Compound, Space group, Case, Functional, Remark, Result
Sr3CaRh4Sn4, I4mm, -, MS0, -, density of states within about 0.4 eV of the Fermi energy 0.665 states/eV per atom
Nb4Rh4Bi3Sb, P-43m, -, SOGGA, -, density of states within about 0.4 eV of the Fermi energy 1.176 states/eV per atom; largest atomic spin magnetic moment 0.000 μB
Y4Si3Ge, Cm, -, DFT (r2SCAN), -, density of states within about 0.4 eV of the Fermi energy 0.483 states/eV per atom; highest Gamma-point phonon wavenumber of the calculated cell 327.6 cm-1; YSi–YGe mixing energy (Cmcm endmembers as reference) 4.030 meV atom⁻¹
CoSn2 (cobalt distannide), Fm-3m, -, DFT (PBEsol), -, density of states within about 0.4 eV of the Fermi energy 0.664 states/eV per atom
CoSi2, Cmce, -, hybrid DFT (HSE06), -, density of states within about 0.4 eV of the Fermi energy 0.197 states/eV per atom
Y3Au3Ag3Al2Ga, Imm2, -, vdW-DF-cx, -, density of states within about 0.4 eV of the Fermi energy 0.378 states/eV per atom
YPt2Pd, Cmmm, -, DFT (r2SCAN), -, density of states within about 0.4 eV of the Fermi energy 0.634 states/eV per atom
GeSi, I4/mmm, -, DFT (r2SCAN), -, density of states within about 0.4 eV of the Fermi energy 0.444 states/eV per atom
Ti4Bi2SbAs5, Pm, -, hybrid DFT (HSE06), -, density of states within about 0.4 eV of the Fermi energy 0.202 states/eV per atom; Ti2BiSb3–Ti2BiAs3 mixing energy (Fmm2 endmembers as reference) 7.423 meV atom⁻¹
Ni3PtN, Pm-3m, -, DFT (PBEsol), -, density of states within about 0.4 eV of the Fermi energy 1.399 states/eV per atom
CaCu2In, Pmma, -, DFT-LDA, -, density of states within about 0.4 eV of the Fermi energy 0.434 states/eV per atom
1T-vanadium diselenide, -, -, r2SCAN+rVV10, -, density of states within about 0.4 eV of the Fermi energy 0.588 states/eV per atom; spin polarization near the Fermi level 78.49 %; largest atomic spin magnetic moment 1.306 μB
Ta2MnFeRu4, I4/mmm, -, hybrid DFT (HSE06), -, density of states within about 0.4 eV of the Fermi energy 0.260 states/eV per atom; spin polarization near the Fermi level 49.28 %; highest Gamma-point phonon wavenumber of the calculated cell 282.8 cm-1; largest atomic spin magnetic moment 4.150 μB
Sn11C, P3m1, -, DFT-LDA, -, density of states within about 0.4 eV of the Fermi energy 0.234 states/eV per atom
Co4SiGe, P4/mmm, -, HISS, "doubtful: the cells may be in different spin or electronic states, so their differences needn't come from the stated change", density of states within about 0.4 eV of the Fermi energy 0.353 states/eV per atom; spin polarization near the Fermi level -10.75 %; largest atomic spin magnetic moment 1.983 μB
WRhO4, Cmmm, on the lattice of WCrO4, optB88-vdW, -, density of states within about 0.4 eV of the Fermi energy 0.232 states/eV per atom